Computed values

| formula | symmetry | case | theory | result |
|---|---|---|---|---|
| tetragonal CaV4O9 | P4/n | transition: Néel | HSE06 fit to orders | Néel temperature in the mean-field approximation from a fit to HSE06 energies of magnetic configurations 33 K; Curie-Weiss temperature from HSE06 energy mapping -34 K; magnon bandwidth W from a fit to HSE06 energies of magnetic configurations 21 meV; magnon velocity from HSE06 energy mapping 3.5 km s⁻¹ |
| monoclinic Na2MnO3 | C2/m | transition: Néel | HSE06 fit to orders | Néel temperature in the mean-field approximation from a fit to HSE06 energies of magnetic configurations 71 K; Curie-Weiss temperature from HSE06 energy mapping -52 K |
| orthorhombic YMoO3 | Pnma | transition: Néel | HSE06 fit to orders | Néel temperature in the mean-field approximation from a fit to HSE06 energies of magnetic configurations 397 K; Curie-Weiss temperature from HSE06 energy mapping -430 K; magnon bandwidth W from a fit to HSE06 energies of magnetic configurations 69 meV; magnon velocity from HSE06 energy mapping 27.2 km s⁻¹ |